DFT results

monoclinic GaB₃Sb₂As₂ [Cm], uniaxially strained by +2% along [010], zero transverse strain / hybrid DFT (HSE06) / computed band gap 0.5 eV